{"formula": "aqueous equilibrium [FeF3(H2O)2]⁻ + F⁻ ⇌ [FeF4]²⁻ + 2 H2O", "xc": "LC-ωPBE-D3(BJ)/SMD//B3LYP-D4 with no outer waters", "remark": "the same calculation in ωB97M-V/SMD missed its lab check; the method's mean absolute error on like measurements is 8.8 log units", "log K for binding at 25 °C": 9.3}
{"formula": "aqueous equilibrium [CeF5(H2O)2]⁻ + F⁻ ⇌ [CeF6]²⁻ + 2 H2O", "xc": "PBE0-D3(BJ)/SMD//B3LYP-D4 with no outer waters", "remark": "the same calculation in ωB97M-V/SMD missed its lab check; the method's mean absolute error on like measurements is 8.8 log units", "log K for binding at 25 °C": 16.4}
{"formula": "NH₃ binding to [Pt(NH₃)₃(H₂O)]²⁺ in water (giving [Pt(NH₃)₄]²⁺ + H₂O)", "xc": "ωB97M-V/SMD//B3LYP-D4 with no outer waters", "remark": "this method missed its lab check; the method's mean absolute error on like measurements is 8.1 log units", "log K for binding at 25 °C": 11.7, "standard reaction free energy ΔG° at 25 °C [kJ mol⁻¹]": -66.8}
{"formula": "NH₃ binding to [Co(NH₃)(H₂O)₅]²⁺ in water (giving [Co(NH₃)₂(H₂O)₄]²⁺ + H₂O)", "xc": "ωB97M-V/SMD//B3LYP-D4 with 12 explicit outer waters", "remark": "this method missed its lab check; the method's mean absolute error on like measurements is 1.8 log units", "log K for binding at 25 °C": 3.7, "standard reaction free energy ΔG° at 25 °C [kJ mol⁻¹]": -21.3}
{"formula": "the aqueous equilibrium [Al(C2H5NO2)(OH)(H2O)4]²⁺ + C2H4NO2⁻ ⇌ [Al(C2H4NO2)2(H2O)2]⁺ + 3 H2O", "case": "ligand, in any protonation state: glycinate", "xc": "r²SCAN-D4/SMD//B3LYP-D4 with no outer waters", "remark": "the same calculation in ωB97M-V/SMD missed its lab check; the method's mean absolute error on like measurements is 8.8 log units", "log K for binding at 25 °C": 15.7}
{"formula": "the aqueous equilibrium [Pb(H2O)6]²⁺ + NO3⁻ ⇌ [Pb(NO3)(H2O)4]⁺ + 2 H2O", "case": "ligand, in any protonation state: nitrate", "xc": "PBE0-D3(BJ)/SMD//B3LYP-D4 with 12 explicit outer waters", "remark": "the same calculation in ωB97M-V/SMD missed its lab check; the method's mean absolute error on like measurements is 2.2 log units", "log K for binding at 25 °C": -0.3}
{"formula": "the aqueous equilibrium [Cu(H2O)4]⁺ + C2H2N3⁻ ⇌ [Cu(C2H2N3)(H2O)2] + 2 H2O", "case": "ligand, in any protonation state: 1,2,3-triazole", "xc": "ωB97M-V/SMD//B3LYP-D4 with 12 explicit outer waters", "remark": "this method missed its lab check; the method's mean absolute error on like measurements is 1.8 log units", "log K for binding at 25 °C": 9.0, "standard reaction free energy ΔG° at 25 °C [kJ mol⁻¹]": -51.2}
{"formula": "reaction [Y(HO₂)₂(H₂O)₅]⁺ + HO₂⁻ ⇌ [Y(HO₂)₃(H₂O)₃] + 2 H₂O in aqueous solution", "case": "ligand, in any protonation state: peroxide", "xc": "ωB97M-V/C-PCM//B3LYP-D4 with no outer waters", "remark": "the same calculation in ωB97M-V/SMD missed its lab check", "log K for binding at 25 °C": 17.8}
{"formula": "complex formation step NH₃ + [Ga(NH₃)₃(H₂O)₃]³⁺ ⇌ [Ga(NH₃)₄(H₂O)₂]³⁺ + H₂O in aqueous medium", "xc": "ωB97M-V/SMD//B3LYP-D4 with no outer waters", "remark": "this method missed its lab check; the method's mean absolute error on like measurements is 8.1 log units", "log K for binding at 25 °C": 6.3, "standard reaction free energy ΔG° at 25 °C [kJ mol⁻¹]": -36.2}
{"formula": "complex formation step C₃H₄N₂ + [In(C₃H₄N₂)(H₂O)₅]³⁺ ⇌ [In(C₃H₄N₂)₂(H₂O)₄]³⁺ + H₂O in aqueous medium", "case": "ligand, in any protonation state: imidazole", "xc": "r²SCAN-D4/SMD//B3LYP-D4 with 12 explicit outer waters", "remark": "the same calculation in ωB97M-V/SMD missed its lab check; the method's mean absolute error on like measurements is 1.9 log units", "log K for binding at 25 °C": 3.0}
{"formula": "[Ru(H₂O)₆]³⁺(aq) + C₇H₃NO₄²⁻(aq) ⇌ [Ru(C₇H₃NO₄)(H₂O)₃]⁺(aq) + 3 H₂O", "case": "ligand, in any protonation state: dipicolinate", "xc": "PBE0-D3(BJ)/SMD//B3LYP-D4 with 12 explicit outer waters", "remark": "the same calculation in ωB97M-V/SMD missed its lab check; the method's mean absolute error on like measurements is 2.2 log units; a structure keeps a stray imaginary mode", "log K for binding at 25 °C": 21.1}
{"formula": "reaction [Mn(H₂O)₆]²⁺ + H₃SiO₄⁻ ⇌ [Mn(H₃SiO₄)(H₂O)₅]⁺ + H₂O in aqueous solution", "case": "ligand, in any protonation state: silicate", "xc": "ωB97M-V/SMD//B3LYP-D4 with no outer waters", "remark": "this method missed its lab check; the method's mean absolute error on like measurements is 8.1 log units", "log K for binding at 25 °C": 9.2, "standard reaction free energy ΔG° at 25 °C [kJ mol⁻¹]": -52.4}